Computed values

compound & space group & method & remark & mixing enthalpy with respect to Pmn21 IrPdGe2 and Pmn21 PtPdGe2 [meV atom⁻¹] \\
\hline
IrPtPd2Ge4 & Pm & LAK & doubtful: it includes the strain energy of another functional's geometry & -0.523 \\